Calculated properties

HSE06 run on CsLaTe2 in R3m, -2.4% uniaxial strain along [11-20] finished: computed direct gap Eg,dir = 2.677 eV, elastic strain energy = 2.759 meV/atom, uniaxial stress σ (positive in tension) = -0.845 GPa
sX-LDA run on Mg2In2O5 in R3m, rhombohedral finished: computed direct gap Eg,dir = 2.912 eV
SOGGA11-X run on CdAlGaSe3Te in P1, triclinic, +1.5% biaxial strain in the (100) plane finished: computed direct gap Eg,dir = 4.091 eV
DD-RSH-CAM run on La2O2Te in I4/mmm, tetragonal, +1.5% uniaxial strain along [110] finished: computed direct gap Eg,dir = 3.209 eV
r2SCAN+D3(BJ)-ATM run on La4Y2O9 in P-3m1 finished: computed direct gap Eg,dir = 4.334 eV
B3PW91 run on BaBiO2I in I4mm, tetragonal finished: computed direct gap Eg,dir = 3.466 eV
r2SCAN run on ZrRu2Si in Fm-3m, cubic, -2% uniaxial strain along [001] finished: computed direct gap Eg,dir = 0.325 eV
mBJ run on GaAl2NP2 in P3m1, trigonal, +1% biaxial strain in the (0001) plane finished: computed direct gap Eg,dir = 0.987 eV